GaSe, neutral Ga vacancy defect (Vac_Ga) in a sheet, 36-atom cell, Se-rich by PET-OMat-S (machine-learned potential) -> E_f 0.57 eV
Ga3Al3As5Sb (space group P1), neutral Sb-on-Al antisite (Sb_Al) (site 2 of 3), 24-atom cell, from the pure elements by r²SCAN (remark: doubtful) -> E_f 2.63 eV